First-principles data

r2SCAN meta-GGA predicts that rhombohedral CaGe(BO3)2 [#148] (for T = 300 K) has a cubic forces at classical thermal displacements percent of harmonic of 12, a four phonon percent of heat carrying phonons scattering of 4 and a tunnelling percent of conductivity of 2.

r2SCAN+rVV10 gives rhombohedral ZrP2Se6 [#146] (for T = 300 K) a cubic forces at classical thermal displacements percent of harmonic of 17, a four phonon percent of heat carrying phonons scattering of 7 and a tunnelling percent of conductivity of 3.

r2SCAN meta-GGA predicts that tetragonal holmium oxide chloride [#129] (for T = 600 K) has a cubic forces at classical thermal displacements percent of harmonic of 19, a four phonon percent of heat carrying phonons scattering of 18 and a tunnelling percent of conductivity of 10.

r2SCAN meta-GGA gives cubic Y2MnS4 [#227] (for T = 600 K) a cubic forces at classical thermal displacements percent of harmonic of 27, a four phonon percent of heat carrying phonons scattering of 14 and a tunnelling percent of conductivity of 7.

r2SCAN meta-GGA gives rhombohedral LaInPO [#166] (for T = 600 K) a cubic forces at classical thermal displacements percent of harmonic of 25, a four phonon percent of heat carrying phonons scattering of 8 and a tunnelling percent of conductivity of 5.

r2SCAN meta-GGA predicts that ScGeTaO6 [P42nm] (at 300 K) has a cubic forces at classical thermal displacements percent of harmonic of 13, a four phonon percent of heat carrying phonons scattering of 4 and a tunnelling percent of conductivity of 5.

r2SCAN meta-GGA predicts that tetragonal trimagnesium diphosphide [#137] (for T = 300 K) has a cubic forces at classical thermal displacements percent of harmonic of 19, a four phonon percent of heat carrying phonons scattering of 5 and a tunnelling percent of conductivity of 10.

r2SCAN meta-GGA predicts that NaAl(PO4)F [C2/c] (at 300 K) has a cubic forces at classical thermal displacements percent of harmonic of 13, a four phonon percent of heat carrying phonons scattering of 13 and a tunnelling percent of conductivity of 10.

r2SCAN+rVV10 gives tetragonal Ag2GaAlSe4 [#82] (for T = 300 K) a cubic forces at classical thermal displacements percent of harmonic of 21, a four phonon percent of heat carrying phonons scattering of 35 and a tunnelling percent of conductivity of 20.

r2SCAN+U gives orthorhombic cobaltous sulfate [#63] (for T = 300 K) a cubic forces at classical thermal displacements percent of harmonic of 13, a four phonon percent of heat carrying phonons scattering of 10 and a tunnelling percent of conductivity of 4.

r2SCAN meta-GGA gives YTiSbO6 [P-31c] (at 300 K) a cubic forces at classical thermal displacements percent of harmonic of 14, a four phonon percent of heat carrying phonons scattering of 3 and a tunnelling percent of conductivity of 5.

r2SCAN meta-GGA gives tetragonal La2CuN2F2 [#139] (for T = 300 K) a cubic forces at classical thermal displacements percent of harmonic of 18, a four phonon percent of heat carrying phonons scattering of 9 and a tunnelling percent of conductivity of 6.